Computed values

scalar-relativistic r2SCAN predicts that a two-atom system of uncharged Si and I in free space (lowest state identified, spin-unrestricted SCF) has a S² expectation value at an internuclear distance of 2 Å of 0.76 and a S² expectation value at an internuclear distance of 2.2 Å of 0.76.

scalar-relativistic r2SCAN predicts that a two-atom system of uncharged Pd and Ir in free space (lowest state identified, spin-unrestricted SCF) has a S² expectation value at an internuclear distance of 0.4 Å of 8.76, a S² expectation value at an internuclear distance of 0.45 Å of 3.89, a S² expectation value at an internuclear distance of 0.5 Å of 0.75, a S² expectation value at an internuclear distance of 0.6 Å of 3.76, a S² expectation value at an internuclear distance of 0.7 Å of 3.76 and a S² expectation value at an internuclear distance of 0.8 Å of 3.76.

scalar-relativistic r2SCAN gives a two-atom system of uncharged Si and La in free space (lowest state identified, spin-unrestricted SCF) a S² expectation value at an internuclear distance of 0.6 Å of 0.76, a S² expectation value at an internuclear distance of 0.7 Å of 3.76, a S² expectation value at an internuclear distance of 0.8 Å of 3.76, a S² expectation value at an internuclear distance of 0.9 Å of 3.77, a S² expectation value at an internuclear distance of 1 Å of 3.77 and a S² expectation value at an internuclear distance of 1.1 Å of 0.76.

scalar-relativistic r2SCAN gives a two-atom system of uncharged Cr and Zr in free space (lowest state identified, spin-unrestricted SCF) a S² expectation value at an internuclear distance of 1.2 Å of 0.00, a S² expectation value at an internuclear distance of 1.3 Å of 0.00, a S² expectation value at an internuclear distance of 1.4 Å of 0.00, a S² expectation value at an internuclear distance of 1.5 Å of 2.01, a S² expectation value at an internuclear distance of 1.6 Å of 2.03 and a S² expectation value at an internuclear distance of 1.8 Å of 2.48.

scalar-relativistic r2SCAN predicts that a two-atom system of uncharged Mn and W in free space (lowest state identified, spin-unrestricted SCF) has a S² expectation value at an internuclear distance of 0.3 Å of 8.76, a S² expectation value at an internuclear distance of 0.35 Å of 8.76, a S² expectation value at an internuclear distance of 0.4 Å of 3.77, a S² expectation value at an internuclear distance of 0.45 Å of 3.76, a S² expectation value at an internuclear distance of 0.5 Å of 3.76 and a S² expectation value at an internuclear distance of 0.6 Å of 3.76.

scalar-relativistic r2SCAN gives an isolated Se⁰–Se⁰ atom pair (lowest state identified, spin-unrestricted SCF) a S² expectation value at an internuclear distance of 0.25 Å of 2.00, a S² expectation value at an internuclear distance of 0.3 Å of 0.00, a S² expectation value at an internuclear distance of 0.35 Å of 0.00, a S² expectation value at an internuclear distance of 0.4 Å of 0.00, a S² expectation value at an internuclear distance of 0.45 Å of 0.00 and a S² expectation value at an internuclear distance of 0.5 Å of 0.00.

scalar-relativistic r2SCAN gives a two-atom system of uncharged Al and Si in free space (lowest state identified, spin-unrestricted SCF) a S² expectation value at an internuclear distance of 1.5 Å of 0.77, a S² expectation value at an internuclear distance of 1.6 Å of 0.77, a S² expectation value at an internuclear distance of 1.8 Å of 0.78, a S² expectation value at an internuclear distance of 2 Å of 3.75 and a S² expectation value at an internuclear distance of 2.2 Å of 3.75.

scalar-relativistic r2SCAN gives an isolated pair of neutral N and Kr atoms (lowest electronic state found, spin-unrestricted) a S² expectation value at an internuclear distance of 1.5 Å of 0.76, a S² expectation value at an internuclear distance of 1.6 Å of 0.76, a S² expectation value at an internuclear distance of 1.8 Å of 0.76, a S² expectation value at an internuclear distance of 2 Å of 3.76, a S² expectation value at an internuclear distance of 2.2 Å of 3.76 and a S² expectation value at an internuclear distance of 2.4 Å of 3.76.

scalar-relativistic r2SCAN gives a two-atom system of uncharged B and Sc in free space (lowest state identified, spin-unrestricted SCF) a S² expectation value at an internuclear distance of 0.1 Å of 2.00, a S² expectation value at an internuclear distance of 0.125 Å of 2.00, a S² expectation value at an internuclear distance of 0.15 Å of 2.00, a S² expectation value at an internuclear distance of 0.2 Å of 2.00, a S² expectation value at an internuclear distance of 0.25 Å of 0.00 and a S² expectation value at an internuclear distance of 0.3 Å of 0.00.

scalar-relativistic r2SCAN gives a two-atom system of uncharged Sc and Br in free space (lowest state identified, spin-unrestricted SCF) a S² expectation value at an internuclear distance of 1.2 Å of 6.01, a S² expectation value at an internuclear distance of 1.3 Å of 2.02, a S² expectation value at an internuclear distance of 1.4 Å of 0.00, a S² expectation value at an internuclear distance of 1.5 Å of 0.00, a S² expectation value at an internuclear distance of 1.6 Å of 0.00 and a S² expectation value at an internuclear distance of 1.8 Å of 0.00.

scalar-relativistic r2SCAN predicts that a two-atom system of uncharged Li and K in free space (lowest state identified, spin-unrestricted SCF) has a S² expectation value at an internuclear distance of 0.6 Å of 2.00, a S² expectation value at an internuclear distance of 0.7 Å of 0.00, a S² expectation value at an internuclear distance of 0.8 Å of 0.00, a S² expectation value at an internuclear distance of 0.9 Å of 0.00, a S² expectation value at an internuclear distance of 1 Å of 0.00 and a S² expectation value at an internuclear distance of 1.1 Å of 0.00.

scalar-relativistic r2SCAN predicts that a two-atom system of uncharged Na and Mo in free space (lowest state identified, spin-unrestricted SCF) has a S² expectation value at an internuclear distance of 1.1 Å of 3.83, a S² expectation value at an internuclear distance of 1.2 Å of 3.82, a S² expectation value at an internuclear distance of 1.3 Å of 3.81, a S² expectation value at an internuclear distance of 1.4 Å of 3.89, a S² expectation value at an internuclear distance of 1.5 Å of 3.93 and a S² expectation value at an internuclear distance of 1.6 Å of 8.91.

scalar-relativistic r2SCAN predicts that a two-atom system of uncharged Au and Bi in free space (lowest state identified, spin-unrestricted SCF) has a S² expectation value at an internuclear distance of 1.6 Å of 2.01, a S² expectation value at an internuclear distance of 1.8 Å of 2.01, a S² expectation value at an internuclear distance of 2 Å of 2.01, a S² expectation value at an internuclear distance of 2.2 Å of 2.01 and a S² expectation value at an internuclear distance of 2.4 Å of 2.01.

scalar-relativistic r2SCAN gives a two-atom system of uncharged H and Cu in free space (lowest state identified, spin-unrestricted SCF) a S² expectation value at an internuclear distance of 0.05 Å of 0.00, a S² expectation value at an internuclear distance of 0.07 Å of 0.00, a S² expectation value at an internuclear distance of 0.1 Å of 0.00, a S² expectation value at an internuclear distance of 0.125 Å of 0.00, a S² expectation value at an internuclear distance of 0.15 Å of 0.00 and a S² expectation value at an internuclear distance of 0.2 Å of 0.00.

scalar-relativistic r2SCAN predicts that a two-atom system of uncharged Ga and Hf in free space (lowest state identified, spin-unrestricted SCF) has a S² expectation value at an internuclear distance of 0.35 Å of 3.76, a S² expectation value at an internuclear distance of 0.4 Å of 0.76, a S² expectation value at an internuclear distance of 0.45 Å of 0.75, a S² expectation value at an internuclear distance of 0.5 Å of 0.76, a S² expectation value at an internuclear distance of 0.6 Å of 3.76 and a S² expectation value at an internuclear distance of 0.7 Å of 3.76.

scalar-relativistic r2SCAN predicts that a two-atom system of uncharged Tl and Pb in free space (lowest state identified, spin-unrestricted SCF) has a S² expectation value at an internuclear distance of 0.45 Å of 0.75, a S² expectation value at an internuclear distance of 0.5 Å of 0.76, a S² expectation value at an internuclear distance of 0.6 Å of 3.75, a S² expectation value at an internuclear distance of 0.7 Å of 0.75, a S² expectation value at an internuclear distance of 0.8 Å of 0.75 and a S² expectation value at an internuclear distance of 0.9 Å of 0.75.

scalar-relativistic r2SCAN predicts that a two-atom system of uncharged Ca and Sr in free space (lowest state identified, spin-unrestricted SCF) has a S² expectation value at an internuclear distance of 0.25 Å of 2.03, a S² expectation value at an internuclear distance of 0.3 Å of 2.17, a S² expectation value at an internuclear distance of 0.35 Å of 2.02, a S² expectation value at an internuclear distance of 0.4 Å of 0.00, a S² expectation value at an internuclear distance of 0.45 Å of 0.00 and a S² expectation value at an internuclear distance of 0.5 Å of 0.00.

scalar-relativistic r2SCAN gives a two-atom system of uncharged N and Rh in free space (lowest state identified, spin-unrestricted SCF) a S² expectation value at an internuclear distance of 0.15 Å of 2.02, a S² expectation value at an internuclear distance of 0.2 Å of 2.00, a S² expectation value at an internuclear distance of 0.25 Å of 2.00, a S² expectation value at an internuclear distance of 0.3 Å of 2.00, a S² expectation value at an internuclear distance of 0.35 Å of 2.01 and a S² expectation value at an internuclear distance of 0.4 Å of 2.04.

scalar-relativistic r2SCAN predicts that an isolated Al⁰–Al⁰ atom pair (lowest state identified, spin-unrestricted SCF) has a S² expectation value at an internuclear distance of 1.4 Å of 2.02, a S² expectation value at an internuclear distance of 1.5 Å of 2.02, a S² expectation value at an internuclear distance of 1.6 Å of 2.02, a S² expectation value at an internuclear distance of 1.8 Å of 2.02, a S² expectation value at an internuclear distance of 2 Å of 2.02 and a S² expectation value at an internuclear distance of 2.2 Å of 2.02.

scalar-relativistic r2SCAN predicts that a two-atom system of uncharged Fe and Xe in free space (lowest state identified, spin-unrestricted SCF) has a S² expectation value at an internuclear distance of 0.3 Å of 0.00, a S² expectation value at an internuclear distance of 0.35 Å of 6.01, a S² expectation value at an internuclear distance of 0.4 Å of 2.01, a S² expectation value at an internuclear distance of 0.45 Å of 0.00, a S² expectation value at an internuclear distance of 0.5 Å of 0.00 and a S² expectation value at an internuclear distance of 0.6 Å of 0.00.

scalar-relativistic r2SCAN gives a two-atom system of uncharged K and Ca in free space (lowest state identified, spin-unrestricted SCF) a S² expectation value at an internuclear distance of 1.1 Å of 3.81, a S² expectation value at an internuclear distance of 1.2 Å of 0.75, a S² expectation value at an internuclear distance of 1.3 Å of 0.79, a S² expectation value at an internuclear distance of 1.4 Å of 0.78, a S² expectation value at an internuclear distance of 1.5 Å of 0.78 and a S² expectation value at an internuclear distance of 1.6 Å of 0.78.

scalar-relativistic r2SCAN gives a two-atom system of uncharged In and Hg in free space (lowest state identified, spin-unrestricted SCF) a S² expectation value at an internuclear distance of 1.5 Å of 0.76, a S² expectation value at an internuclear distance of 1.6 Å of 0.76, a S² expectation value at an internuclear distance of 1.8 Å of 0.76, a S² expectation value at an internuclear distance of 2 Å of 0.76, a S² expectation value at an internuclear distance of 2.2 Å of 0.76 and a S² expectation value at an internuclear distance of 2.4 Å of 0.76.

scalar-relativistic r2SCAN predicts that an isolated pair of neutral Ne and Cr atoms (lowest electronic state found, spin-unrestricted) has a S² expectation value at an internuclear distance of 0.4 Å of 0.00, a S² expectation value at an internuclear distance of 0.45 Å of 0.00, a S² expectation value at an internuclear distance of 0.5 Å of 0.00, a S² expectation value at an internuclear distance of 0.6 Å of 0.00, a S² expectation value at an internuclear distance of 0.7 Å of 0.00 and a S² expectation value at an internuclear distance of 0.8 Å of 0.00.

scalar-relativistic r2SCAN gives an isolated pair of neutral K and As atoms (lowest electronic state found, spin-unrestricted) a S² expectation value at an internuclear distance of 1.1 Å of 0.00, a S² expectation value at an internuclear distance of 1.2 Å of 0.00, a S² expectation value at an internuclear distance of 1.3 Å of 0.00, a S² expectation value at an internuclear distance of 1.4 Å of 0.00, a S² expectation value at an internuclear distance of 1.5 Å of 0.00 and a S² expectation value at an internuclear distance of 1.6 Å of 0.00.